DFT results

DFT-r2SCAN gives BeHg$_{2}$Zn$_{2}$Se$_{5}$ (space group I-4m2) (uniaxial strain ∥ [100]: +2.4%, transverse dimensions constant) (remark: without LO-TO splitting) a highest zone-center phonon of 460 cm⁻¹. DFT-r2SCAN predicts that Sr$_{2}$AlO$_{3}$H (space group I4mm) has a lattice constant a of 3.755 Å, a lattice constant c of 12.84 Å, a density of 4.611 g/cm³, a mean distance to the nearest neighbour of 2.128 Å, a shortest distance from H to its first shell of neighbours of 2.378 Å and a longest distance from H to its first shell of neighbours of 2.817 Å. DFT-HSE06 predicts that PbSbO$_{2}$Br (space group P2$_{1}$/m) has a volume of 23.2 Å³ per atom. DFT-r2SCAN gives Zr3Pt3Ge2C (space group I-4m2) an electron effective mass of 0.16 electron masses. optPBE-vdW gives Hg$_{4}$STe$_{3}$ (space group R3m) a formation energy of -0.06 eV per atom. DFT-r2SCAN gives Li$_{2}$MgZnN$_{2}$ (space group R3m) (+4.5% shear, axes [11-20] and [1-100]) an energy relative to the unstrained cell of 5.714 meV/atom and a shear stress of 4.116 GPa. DFT-r2SCAN predicts that BaTa2As2O11 (space group R-3m) has a lowest optical phonon at the zone centre (negative if imaginary) of -82.05 cm⁻¹. DFT-PBEsol predicts that Zn$_{4}$SiGeO$_{8}$ (space group F-43m) has a volume of 10.0 Å³ per atom.